First-principles data

With transition-state theory on optB88-vdW//r2SCAN+rVV10, we obtain for bis(cyclopentadienyl)cobalt adsorbed on a full inhibitor layer of acetylacetone (enol) (bound by Hacac → C5H7O2* + ½ H2; 2.5 per nm²), less one molecule per cell, on clean Ru(0001) surface (surface cell area 1.57 nm²) (remark: not checked against measurements; with estimated vibrations) an Arrhenius desorption activation energy of the intact molecule at 250 °C of 1.15 eV, a base-10 logarithm of the rate constant for desorption of the intact molecule in s⁻¹ at 150 °C of 2.8, a base-10 logarithm of the rate constant for desorption of the intact molecule in s⁻¹ at 250 °C of 5.4 and a base-10 logarithm of the rate constant for desorption of the intact molecule in s⁻¹ at 350 °C of 7.2.
With transition-state theory on r2SCAN+rVV10, we obtain for HfCl4 adsorbed on a full inhibitor layer of aniline (bound by aniline → C6H6N* + H*; 1.7 per nm²), less one molecule per cell, on bare amorphous HfO2 (1.19 nm² cell) (remark: not checked against measurements; one patch of a glass that a learned potential made; the reference layer relaxed to a lower form; with estimated vibrations) an Arrhenius desorption activation energy of the intact molecule at 250 °C of 2.99 eV, a log10 of the pre-exponential for desorption of the adsorbed molecule without reaction, in s⁻¹, at 250 °C of 17.1, a base-10 logarithm of the rate constant for desorption of the intact molecule in s⁻¹ at 150 °C of -18.5, a base-10 logarithm of the rate constant for desorption of the intact molecule in s⁻¹ at 250 °C of -11.7 and a base-10 logarithm of the rate constant for desorption of the intact molecule in s⁻¹ at 350 °C of -7.1.
Calculations on MoCl5 adsorbed on a full inhibitor layer of octylphosphonic acid (bound by OctPO3H2 → PC8H18O3* + ½ H2; 5.4 per nm²), less one molecule per cell, on clean W(110) surface (surface cell area 1.48 nm²) with transition-state theory on optB88-vdW//r2SCAN+rVV10 (remark: not checked against measurements; the adsorbed precursor is ionized, so this holds only at about one per cell; the reference layer relaxed to a lower form; with estimated vibrations) yield an Arrhenius desorption activation energy of the intact molecule at 400 °C of 1.48 eV, a base-10 logarithm of the rate constant for desorption of the intact molecule in s⁻¹ at 250 °C of 2.6, a base-10 logarithm of the rate constant for desorption of the intact molecule in s⁻¹ at 400 °C of 5.8 and a base-10 logarithm of the rate constant for desorption of the intact molecule in s⁻¹ at 550 °C of 7.8.
With transition-state theory on ωB97M-V//r2SCAN+rVV10, we obtain for tricarbonyl(trimethylenemethane)ruthenium adsorbed on a full inhibitor layer of benzoic acid (bound by PhCOOH + OH* → C7H5O2* + H2O; 3.4 per nm²) on amorphous SiO₂ with 4.1 OH per 100 Å² of surface (surface cell area 1.45 nm²) (remark: not checked against measurements; one patch of a glass that a learned potential made; the slab has a lower form; with estimated vibrations) an Arrhenius desorption activation energy of the intact molecule at 250 °C of 0.59 eV, a base-10 logarithm of the rate constant for desorption of the intact molecule in s⁻¹ at 150 °C of 10.5, a base-10 logarithm of the rate constant for desorption of the intact molecule in s⁻¹ at 250 °C of 11.9 and a base-10 logarithm of the rate constant for desorption of the intact molecule in s⁻¹ at 350 °C of 12.8.
With transition-state theory on optB88-vdW//r2SCAN+rVV10, we obtain for bis(ethylcyclopentadienyl)ruthenium adsorbed on a full inhibitor layer of 2,2,6,6-tetramethyl-3,5-heptanedione (enol) (bound by Hthd → C11H19O2* + ½ H2; 1.7 per nm²), less one molecule per cell, on pristine (100) surface of TiN (surface cell area 1.78 nm²) (remark: not checked against measurements; with estimated vibrations) an Arrhenius desorption activation energy of the intact molecule at 250 °C of 1.45 eV, a base-10 logarithm of the rate constant for desorption of the intact molecule in s⁻¹ at 150 °C of 1.0, a base-10 logarithm of the rate constant for desorption of the intact molecule in s⁻¹ at 250 °C of 4.3 and a base-10 logarithm of the rate constant for desorption of the intact molecule in s⁻¹ at 350 °C of 6.5.